DFT results

Formula  Symmetry  Case  Functional  Remark  Result
amorphous 3:1:1 indium-gallium-zinc oxide  -  In atom (with a share of the trapped electrons; neighbours O at 2.11, 2.27 and 2.28 Å; nearest metal In at 2.94 Å; 2.64 Å from the defect) at an O vacancy holding one H (charge -1; as H on metal; the missing O was bonded to 2 In and 2 Zn; nearest metals Zn at 1.7 Å, In at 2.2 Å, Zn at 2.3 Å, In at 2.6 Å and Zn at 3.7 Å)  r2SCAN ΔSCF  not checked against measurements; a learned potential made the glass; it may ionize in a larger cell; metals trap two of the electrons, and in HSE06 such forms are almost never as stable as charge +1; without the cell's charged background, about 0.2 eV higher per unit of positive charge  In 3d XPS binding energy shift vs. the mean over In atoms in the defect-free film -0.49 eV
a-InZnO (In:Zn = 5:1)  -  In atom (with a share of the trapped electrons; neighbours O at 2.06, 2.06, 2.15 and 2.41 Å; nearest metal In at 2.83 Å; 4.22 Å from the defect) at interstitial H (charge -1; as a hydroxyl; nearest metals In at 2.6 Å, In at 3.0 Å, In at 3.0 Å, In at 3.3 Å and In at 3.3 Å)  LAK ΔSCF on r2SCAN geometries  not checked against measurements; a learned potential made the glass; the structure isn't a minimum in HSE06; it may ionize in a larger cell; metals trap two of the electrons, and in HSE06 such forms are almost never as stable as charge +1; includes a lasting rearrangement of the glass; without the cell's charged background, about 0.2 eV higher per unit of positive charge  In 3d XPS binding energy shift vs. the mean over In atoms in the defect-free film -0.66 eV
a-InGaO (In:Ga = 1:2)  -  In atom (with a share of the trapped electrons; neighbours O at 2.08, 2.15, 2.37 and 2.37 Å; nearest metal In at 2.86 Å; 4.79 Å from the defect) at interstitial H (charge -1; as a hydroxyl; nearest metals Ga at 2.5 Å, Ga at 2.5 Å, Ga at 2.5 Å, Ga at 2.6 Å and In at 2.8 Å)  r2SCAN ΔSCF  not checked against measurements; a learned potential made the glass; metals trap two of the electrons, and in HSE06 such forms are almost never as stable as charge +1; includes a lasting rearrangement of the glass; without the cell's charged background, about 0.2 eV higher per unit of positive charge  In 3d XPS binding energy shift vs. the mean over In atoms in the defect-free film -0.40 eV
zinc-blende InP  F-43m  substitutional Mg on the In site paired with a P vacancy defect, charge 0, atom: In with 3 P at 2.60 to 2.66 Å and 1 In at 3.23 Å, 2.1 Å from the defect  r2SCAN ΔSCF  such values missed their lab check, which had only other elements; one k-point can split like atoms by about 0.3 eV  In 3d core-level shift relative to the perfect crystal -0.04 eV; initial-state component of the indium 3d XPS chemical shift, referenced to the defect-free host 0.14 eV; core-hole screening component of the indium 3d XPS chemical shift vs. the defect-free crystal -0.18 eV
a-InZnO (In:Zn = 2:1)  -  In atom (with a share of the trapped electrons; neighbours O at 2.21, 2.22, 2.25 and 2.36 Å; nearest metal Zn at 2.72 Å; 1.84 Å from the defect) at an O vacancy with one H 3.8 Å away (charge -1; as H on metal; the missing O was bonded to 3 In and 1 Zn; the metals nearest to the vacant site are Zn at 1.8 Å, In at 1.8 Å, In at 2.2 Å, Zn at 2.9 Å and In at 3.2 Å)  HSE06 ΔSCF on r2SCAN geometries  not checked against measurements; a learned potential made the glass; it may ionize in a larger cell; metals trap two of the electrons, and in HSE06 such forms are almost never as stable as charge +1; without the cell's charged background, about 0.2 eV higher per unit of positive charge  In 3d XPS binding energy shift vs. the mean over In atoms in the defect-free film -0.26 eV
amorphous In-Ga-Zn oxide (In:Ga:Zn = 5:1:3)  -  In atom (with a share of the trapped electrons; neighbours O at 2.19, 2.20 and 2.21 Å; nearest metal Zn at 2.75 Å; 4.07 Å from the defect) at interstitial H (charge -1; as a hydroxyl; nearest metals Zn at 2.6 Å, In at 2.6 Å, Ga at 2.6 Å, Zn at 2.6 Å and Ga at 2.7 Å)  r2SCAN ΔSCF  not checked against measurements; a learned potential made the glass; it may ionize in a larger cell; metals trap two of the electrons, and in HSE06 such forms are almost never as stable as charge +1; includes a lasting rearrangement of the glass; without the cell's charged background, about 0.2 eV higher per unit of positive charge  In 3d XPS binding energy shift vs. the mean over In atoms in the defect-free film -0.38 eV
amorphous 10:1:1 indium-gallium-zinc oxide  -  In atom (with a share of the trapped electrons; neighbours O at 2.08, 2.15, 2.16 and 2.20 Å; nearest metal In at 2.96 Å; 2.75 Å from the defect) at an O vacancy (charge 0; the missing O was bonded to 3 In; nearest metals In at 2.1 Å, In at 2.2 Å, In at 2.8 Å, In at 3.6 Å and In at 3.6 Å)  r2SCAN ΔSCF  not checked against measurements; a learned potential made the glass; it may ionize in a larger cell; includes a lasting rearrangement of the glass  In 3d XPS binding energy shift vs. the mean over In atoms in the defect-free film -0.35 eV
a-InGaO (In:Ga = 2:1)  -  In atom (with a share of the trapped electrons; neighbours O at 2.10, 2.18 and 2.40 Å; H at 2.11 Å; nearest metal In at 2.82 Å; 1.4 Å from the defect) at an O vacancy with one H 2.6 Å away (charge -1; as H on metal; the missing O was bonded to 2 In and 1 Ga; the metals nearest to the vacant site are In at 1.4 Å, In at 1.9 Å, Ga at 2.2 Å, In at 3.4 Å and In at 3.4 Å)  HSE06 ΔSCF on r2SCAN geometries  not checked against measurements; a learned potential made the glass; metals trap two of the electrons, and in HSE06 such forms are almost never as stable as charge +1; without the cell's charged background, about 0.2 eV higher per unit of positive charge  In 3d XPS binding energy shift vs. the mean over In atoms in the defect-free film -0.17 eV
In2O3 (amorphous)  -  In atom (neighbours O at 2.13, 2.18, 2.20, 2.25 and 2.29 Å; H at 1.89 Å; nearest metal In at 3.21 Å; 1.89 Å from the defect) at an O vacancy holding one H (charge +1; as H on metal; the missing O was bonded to 4 In; nearest metals In at 2.3 Å, In at 2.4 Å, In at 2.5 Å, In at 2.6 Å and In at 3.5 Å)  r2SCAN ΔSCF  not checked against measurements; a learned potential made the glass; without the cell's charged background, about 0.2 eV higher per unit of positive charge  In 3d XPS binding energy shift vs. the mean over In atoms in the defect-free film -0.01 eV
amorphous 5:1:6 indium-gallium-zinc oxide  -  In atom (with a share of the trapped electrons; neighbours O at 2.07, 2.17 and 2.18 Å; nearest metal In at 2.89 Å; 1.57 Å from the defect) at an O vacancy with one H 2.6 Å away (charge -1; as H on metal; the missing O was bonded to 2 In and 2 Zn; the metals nearest to the vacant site are In at 1.6 Å, In at 1.9 Å, Zn at 2.6 Å, Zn at 2.7 Å and Zn at 2.9 Å)  LAK ΔSCF on r2SCAN geometries  not checked against measurements; a learned potential made the glass; it may ionize in a larger cell; metals trap two of the electrons, and in HSE06 such forms are almost never as stable as charge +1; without the cell's charged background, about 0.2 eV higher per unit of positive charge  In 3d XPS binding energy shift vs. the mean over In atoms in the defect-free film -0.66 eV
non-crystalline Al2O3 layer over a non-crystalline InGaZnO4 underlayer  -  In atom (bonded to 4 O at 2.07 to 2.25 Å; 2.3 Å from the defect's centre; 5.9 Å into the amorphous InGaZnO4 from the other interface) at an O vacancy (charge +2; 6.4 Å into the amorphous InGaZnO4 from the interface) in a stack  PBEsol ΔSCF on HSE06 geometries  atoms' shifts narrowly missed their lab check; one small model of the interface; includes a wider rearrangement of the stack; atoms move off their sites; the defect has rebonded away from its first site  In 3d BE shift (reference: mean peak position inside the amorphous InGaZnO4, defect absent) 0.74 eV; In 3d ΔBE (initial-state part, ref. mean BE inside a-InGaZnO4 without the defect) 0.84 eV; final-state term in ΔEB(In 3d), taking the interior mean of the defect-free amorphous InGaZnO4 as zero -0.10 eV